DFT results

RbAgCuBr4 (space group P42/mmc) by PBEsol -> N(E) within ~0.4 eV of EF 0.197 states/eV per atom, ΔE vs. I-4m2 order 0.412 meV per atom
TaMn2 (space group P63/mmc), (0001) plane strained biaxially by +1.6%, remaining dimensions unchanged by PBEsol -> N(E) within ~0.4 eV of EF 1.469 states/eV per atom, energy difference ΔE with respect to the unstrained lattice 12.54 meV per atom, average in-plane stress (σxx + σyy)/2 (tensile > 0) 9.518 GPa